Calculated properties

r²SCAN+U gives Cu9F60Ta10 (space group I4/m) an E_f of -3.0 eV atom⁻¹.
r2SCAN meta-GGA predicts that Ga9Rh3Sc2 (space group C2/c) has an E_f of -0.7 eV atom⁻¹.
r²SCAN+U predicts that Mo20O49 (space group P1) has an E_f of -2.0 eV atom⁻¹.
r²SCAN+rVV10 predicts that Te3ZnZr (space group P21/m) has an E_f of -0.8 eV atom⁻¹.
r2SCAN meta-GGA predicts that Be3In2O4 (space group C2221) has an E_f of -2.1 eV atom⁻¹.
r2SCAN meta-GGA predicts that C2Mo2Ta (space group Pnma) has an E_f of -0.3 eV atom⁻¹.
r2SCAN meta-GGA predicts that MgIn2Ga (space group R-3m) has an E_f of 0.0 eV atom⁻¹.
r²SCAN+rVV10 gives C3Sb4 (space group P6/m) an E_f of 0.7 eV atom⁻¹.
r2SCAN meta-GGA predicts that SiW9 (space group P4/nmm) has an E_f of 0.0 eV atom⁻¹.
r2SCAN meta-GGA predicts that MgO3Ta (space group Pbcn) (spin-paired calculation) has an E_f of -2.9 eV atom⁻¹.
r2SCAN meta-GGA predicts that BaNi3Se4 (space group P21/c) has an E_f of -0.8 eV atom⁻¹.
HSE06 hybrid DFT predicts that B2FeO6V (space group R-3) has an E_f of -2.4 eV atom⁻¹.
r²SCAN+rVV10 gives Nb2O5 (space group C2/c) an E_f of -2.9 eV atom⁻¹. Measurements on Nb2O5 (high-temperature form, P2/m) find a formation enthalpy of -454 kcal/mol (298 K).
HSE06 hybrid DFT predicts that CuO3Pr (space group R-3c) has an E_f of -1.9 eV atom⁻¹.
r²SCAN+rVV10 predicts that LiMnPb4S11Ta5 (space group R3m) has an E_f of -1.1 eV atom⁻¹.
r2SCAN meta-GGA predicts that N5SrVZr2 (space group I4/mcm) has an E_f of -1.4 eV atom⁻¹.
r²SCAN+rVV10 predicts that MgSb2SiTe6 (space group P-1) has an E_f of -0.3 eV atom⁻¹.
r2SCAN meta-GGA gives Y2Zn2TaN5 (space group C2/m) an E_f of -1.1 eV atom⁻¹.
r2SCAN meta-GGA gives Al2AsP (space group P-4m2) an E_f of -0.7 eV atom⁻¹.
r2SCAN meta-GGA predicts that InLiMn2 (space group F-43m) has an E_f of -0.1 eV atom⁻¹.
r2SCAN meta-GGA gives F20In3NO2RbSc3 (space group P1) an E_f of -3.1 eV atom⁻¹.
r2SCAN meta-GGA gives AuHfO5Tl (space group P1) an E_f of -1.7 eV atom⁻¹.
r2SCAN meta-GGA gives LuZn11 (space group Pm-3m) an E_f of -0.2 eV atom⁻¹.
r2SCAN meta-GGA predicts that GeLaMn4NdSi3 (space group Amm2) has an E_f of -0.6 eV atom⁻¹.
r2SCAN meta-GGA predicts that GeMnN5Si2 (space group P21/m) has an E_f of -0.8 eV atom⁻¹.
r2SCAN meta-GGA predicts that GaNbO6W (space group P21) has an E_f of -2.4 eV atom⁻¹.
r2SCAN meta-GGA gives Al7C (space group P321) an E_f of 0.0 eV atom⁻¹.
r²SCAN+rVV10 gives AgMoRbS4 (space group I-4) an E_f of -0.8 eV atom⁻¹.
r2SCAN meta-GGA gives Mo2O5Sr2 (space group I4/mmm) an E_f of -2.5 eV atom⁻¹.
r2SCAN meta-GGA gives PRhSc (space group Pnma) an E_f of -1.4 eV atom⁻¹.
r2SCAN meta-GGA gives O5Y4 (space group I4cm) an E_f of -3.5 eV atom⁻¹.
r²SCAN+U predicts that AlF3Mn2O2 (space group Cc) has an E_f of -2.9 eV atom⁻¹.